YAlN2 (I-42d) / DFT-r2SCAN / density 4.69 g/cm³ / cohesive energy 5.86 eV/atom
CuYBaSe₃ (Cmcm) / r2SCAN+rVV10 / lowest optical vibration at Γ 51 cm⁻¹ / highest vibration at Γ, with the longitudinal shift 243 cm⁻¹
PdCa₃Sr (P4/mmm) / DFT-PBEsol / volume 37.4 Å³/atom
BiCO₂I₃ (P4mm) / r2SCAN+D4 / formation energy -0.77 eV/atom